crystal & case & functional & remark & result \\
\hline
clean Si(001)-2×1 & band of the Si-H stretch of SiH bonded to Ge and two Si (one mode per cell) at the reacting site after the step SiH3Cl(g) → SiH2Cl* + H* (at the two atoms of one dimer (bare Si and bare Ge)), 2.4 nm² cell & GGA-PBEsol & the product may have lower forms & average length of the stretching bonds 1.507 Å \\
α-cristobalite SiO2(101) with 4.9 single silanols per nm² & band of the O-H stretch of hydrogen-bonded OH bonded to Si (one mode per cell) at the reacting site before the step O-HfCl3* + MeNH2 → O-HfCl2(NHMe)* + HCl (earlier: HfCl4 binds at O-H and loses Cl as HCl), 1.6 nm² cell & GGA-PBEsol & - & average length of the stretching bonds 0.985 Å \\
(0001)-oriented β-Si₃N₄ with 6.0 NH₂ and 6.0 NH surface species per nm² & band of the antisymmetric N-H stretch of weakly hydrogen-bonded NH2 bonded to Si (one mode per cell) at the reacting site after the step N-H* + RuCp2 → N-Ru(C5H5)* + CpH, A_cell = 1.5 nm² & GGA-PBEsol & the product may have lower forms & average length of the stretching bonds 1.022 Å \\
bare InP(110) & band of the symmetric Hf-Cl stretch of Cl bonded to Hf and In (mixed with the Hf-P stretch of P bonded to Hf and three In; one mode per cell) at the reacting site after the step HfCl4 → HfCl3* + Cl*, 1.5 nm² cell & GGA-PBEsol & the product may have lower forms & average length of the stretching bonds 2.331 Å \\
a-InGaZnO₄ terminated by OH at an areal density of 6.9 nm⁻² & band of the symmetric C-H stretch of CH3 bonded to Al (2 modes per cell) at the reacting site after the step O-H* + AlMe3 → O-AlMe2* + CH4, A_cell = 1.2 nm² & GGA-PBEsol & one small patch, and a learned potential made the glass; the product may have lower forms & average length of the stretching bonds 1.107 Å \\
a-HfO₂ terminated by OH at an areal density of 6.7 nm⁻² & band of the O-H stretch of OH bonded to Hf (one mode per cell) at the reacting site before the step O-H* + SiMe3(NMe2) → O-SiMe3* + HNMe2, A_cell = 1.2 nm² & GGA-PBEsol & one small patch, and a learned potential made the glass & average length of the stretching bonds 0.969 Å \\
clean Mo(110) & band of the Mo-N stretch of N bonded to two C and two Mo (mixed with the skeletal bend at N bonded to two C and two Mo; one mode per cell) at the reacting site after the step NMe2* → MeN=CH2* + H* (earlier: NMe2 is adsorbed alone), A_cell = 1.1 nm² & r²SCAN+rVV10 & the product may have lower forms & average length of the stretching bonds 2.118 Å; Cartesian force constant of the bonded pair projected onto the bond axis 9.7 eV/Å²; contrib. of named motion to band 48 % \\
hydroxyl-terminated α-Al₂O₃(0001) (15.3 μ-OH/nm²) & band of the Al-O stretch of OH bonded to two Al (3 modes per cell) at the reacting site after the step O-H* + HfBr4 → O-HfBr3* + HBr, A_cell = 1.4 nm² & r²SCAN+rVV10 & the product may have lower forms & average length of the stretching bonds 1.797 Å; Cartesian force constant of the bonded pair projected onto the bond axis 12.1 eV/Å² \\
Ge(100)-(2×1), with one SH and one H on each dimer, and every SH on the same side of the row & band of the Hf-N stretch of N bonded to two C and Hf (mixed with the rock of CH3 bonded to N; symmetric N-C stretch of CH3 bonded to N; 2 modes per cell) at the reacting site after the step S-H* + Hf(NMe2)4 → S-Hf(NMe2)3* + HNMe2, 1.3 nm² cell & r²SCAN+rVV10 & the product may have lower forms & average length of the stretching bonds 2.006 Å; Cartesian force constant of the bonded pair projected onto the bond axis 20.4 eV/Å²; contrib. of named motion to band 49 % \\
clean Ru(0001) & band of the C-O stretch of CO bonded to Ni and Ru (2 modes per cell) at the reacting site after the step Ni(CO)4 → Ni(CO)3* + CO*, A_cell = 1.0 nm² & GGA-PBEsol & the product may have lower forms & average length of the stretching bonds 1.175 Å \\
bare Ir(111) & band of the symmetric C-H stretch of CH3 bonded to C (one mode per cell) at the reacting site after the step Ru(EtCp)2 → C14H17Ru* + H* (Ru(EtCp)2 dissociates at a C-H bond of an ethyl's CH3), 1.0 nm² cell & r²SCAN+rVV10 & the product may have lower forms & average length of the stretching bonds 1.095 Å; Cartesian force constant of the bonded pair projected onto the bond axis 29.4 eV/Å² \\
clean β-Ga₂O₃(010) slab & band of the antisymmetric Ga-N stretch of N bonded to two C and two Ga (mixed with the skeletal bend at N bonded to two C and two Ga; skeletal bend at Ga bonded to N and three O; one mode per cell) at the reacting site after the step SiMe3(NMe2) → SiMe3* + NMe2*, A_cell = 1.4 nm² & GGA-PBEsol & the product may have lower forms & average length of the stretching bonds 2.019 Å \\
bare Rh(111) & band of the C-O stretch of CO bonded to Ni and Rh (2 modes per cell) at the reacting site after the step Ni(CO)4 → Ni(CO)3* + CO*, 1.0 nm² cell & r²SCAN+rVV10 & the product may have lower forms & average length of the stretching bonds 1.167 Å; Cartesian force constant of the bonded pair projected onto the bond axis 86.8 eV/Å² \\
Si₀.₅Ge₀.₅(100), with OH on each dimer's Si and H on its Ge, on alternate sides of the row & band of the antisymmetric Hf-N stretch of N bonded to two C and Hf (mixed with the rock of CH3 bonded to N; symmetric N-C stretch of CH3 bonded to N; 2 modes per cell) at the reacting site after the step O-H* + Hf(NMe2)4 → O-Hf(NMe2)3* + HNMe2, A_cell = 1.2 nm² & GGA-PBEsol & one random arrangement of the alloy; the product may have lower forms & average length of the stretching bonds 2.020 Å \\
clean Cu(100) & band of the antisymmetric C-H stretch of CH3 bonded to N (2 modes per cell) at the reacting site after the step SiMe3(NMe2) → SiMe3* + NMe2*, A_cell = 1.0 nm² & r²SCAN+rVV10 & the product may have lower forms & average length of the stretching bonds 1.101 Å; Cartesian force constant of the bonded pair projected onto the bond axis 27.5 eV/Å² \\
zinc-blende ZnS(110) slab bearing two intact H₂S, one SH and one H for every three surface Zn atoms & band of the Hf-Cl stretch of Cl bonded to Hf (mixed with the Zn-S stretch of SH bonded to Hf and Zn; one mode per cell) at the reacting site after the step S-H* + HfCl4 → S-HfCl3* + HCl, A_cell = 1.2 nm² & GGA-PBEsol & the product may have lower forms & average length of the stretching bonds 2.372 Å \\